collision-limit rate theory on PBE0-D3(BJ)//ωB97X-D3(BJ) gives the gas-phase ligand exchange via proton transfer RhCl₃ + CH₃CH(CH₃)OH → Rh(CH₃CH(CH₃)O)Cl₂ + HCl (remark: the same calculation in ωB97M-V missed its lab check on rates; no saddle was found, and the real rate may be far lower; a ground state's spin is unsure) a log10 of an upper bound on the rate constant in cm³ molecule⁻¹ s⁻¹ (100 °C, high-pressure limit) of -11.9, a log10 of an upper bound on the rate constant in cm³ molecule⁻¹ s⁻¹ (200 °C, high-pressure limit) of -11.8, a log10 of an upper bound on the rate constant in cm³ molecule⁻¹ s⁻¹ (300 °C, high-pressure limit) of -11.6 and a log10 of an upper bound on the rate constant in cm³ molecule⁻¹ s⁻¹ (400 °C, high-pressure limit) of -11.6.

RPBE ΔSCF on r2SCAN+rVV10 geometries predicts that a C atom (bonded to 3 H and C; one of 3 alike) of intact adsorbed GaEt3 on bare W(110) surface (adsorbate coverage of 0.88 per nm²) (remark: its lab check passed, but had no case like this; at best metastable, as a reacted form is lower) has a core-level C 1s binding energy (from the Fermi level, calibrated to one measured line) of 284.56 eV.